{"compound": "Ag3GdTe3", "space_group": "#148", "method": "r2SCAN+rVV10", "centroid of the occupied Te 5s PDOS (E_VBM = 0) [eV]": -11.36, "Te 5p electron count per atom (filled states)": 4.7, "centroid of the occupied Te 5p PDOS (E_VBM = 0) [eV]": -2.76}
{"compound": "VMnK2Br6", "space_group": "#14", "method": "r2SCAN+U+rVV10", "net magnetization [T]": 0.33}
{"compound": "Ga5Co4Fe", "space_group": "#123", "method": "DFT-r2SCAN", "remark": "metallic, and in good metals electrons carry most of the heat", "K/G": 1.88, "longitudinal wave speed c_L [km/s]": 5.57, "sound velocity v_T (shear mode) [km/s]": 3.11, "mean sound speed [km/s]": 3.46, "Debye characteristic temperature [K]": 451, "minimum lattice thermal conductivity [W/(m·K)]": 1.3}
{"compound": "MoZrHf4", "space_group": "#12", "method": "DFT-r2SCAN", "maximum ρλ over the transport axes [×10⁻¹⁶ Ω m²]": 18.2}
{"compound": "Ir2NdB2", "space_group": "#70", "system": "iridium-193 Mössbauer spectra", "method": "DFT-r2SCAN", "isomer shift at Ir nuclei with respect to a metallic Ir absorber [mm/s]": 0.97}
{"compound": "CaGa2Te4", "space_group": "I422", "method": "r2SCAN+rVV10", "magnitude of the Ga quadrupole coupling constant [MHz]": 4.31, "highest ν_NQR(Ga) [MHz]": 2.19, "V_zz at the Te nucleus [×10²¹ V/m²]": -34.1, "quadrupole asymmetry parameter for tellurium": 0.38}
{"compound": "PaScBr6", "space_group": "#12", "method": "r2SCAN+rVV10", "formation enthalpy [eV atom⁻¹]": -1.73}
{"compound": "Y2Au4InAl3", "space_group": "P-4m2", "method": "DFT-r2SCAN", "In 5p electron count per atom (filled states)": 2.4, "indium 5p band centre (filled states only, Fermi level at zero) [eV]": -3.44, "Al 3p electron count per atom (filled states)": 2.5, "aluminum 3p band centre (filled states only, Fermi level at zero) [eV]": -3.32}
{"compound": "Pr8B7Cl7", "space_group": "#2", "method": "DFT-r2SCAN", "C_abs/V of a small sphere in water (400–700 nm) [μm²/μm³]": 17, "C_abs/V of a small sphere in water (700–1350 nm) [μm²/μm³]": 6.9}
{"compound": "Al2La3Ge2", "space_group": "#12", "method": "DFT-r2SCAN", "maximum ρλ over the transport axes [×10⁻¹⁶ Ω m²]": 31.0}
{"compound": "C14H22N2NiO4S4", "space_group": "P-1", "method": "r2SCAN+rVV10", "formation energy relative to the convex hull [meV/atom]": 131, "energy of cohesion [eV atom⁻¹]": 4.50, "volumetric mass density [g/cm³]": 1.69}
{"compound": "Ti3VIn2C2", "space_group": "P3m1", "method": "DFT-r2SCAN", "Ti 3d electron count per atom (filled states)": 2.8, "titanium 3d band centre (filled states only, Fermi level at zero) [eV]": -2.38, "V 3d electron count per atom (filled states)": 3.8, "vanadium 3d band centre (filled states only, Fermi level at zero) [eV]": -2.31, "In 5s electron count per atom (filled states)": 1.2, "indium 5s band centre (filled states only, Fermi level at zero) [eV]": -5.65}
{"compound": "ordered SnTa0.5Nb0.5Te2", "space_group": "#187", "method": "r2SCAN+rVV10", "V_zz at the Nb nucleus [×10²¹ V/m²]": -5.06, "quadrupole asymmetry parameter for niobium": 0.00, "magnitude of the Nb quadrupole coupling constant [MHz]": 39.2, "highest ν_NQR(Nb) [MHz]": 6.53}
{"compound": "Ti3Zr2S2", "space_group": "#12", "method": "DFT-r2SCAN", "real part of the dielectric constant at a wavelength of 633 nm": 0.37, "imaginary part of the dielectric constant at a wavelength of 633 nm": 24}
{"compound": "Np2Cs3Cl9", "space_group": "#167", "system": "neptunium-237 Mössbauer spectra", "method": "DFT-r2SCAN", "δ(Np) relative to NpAl2 [mm/s]": 27}
{"compound": "Pt8Mg2Sb", "space_group": "#123", "method": "DFT-r2SCAN", "mean atomic volume [Å3/atom]": 16.3}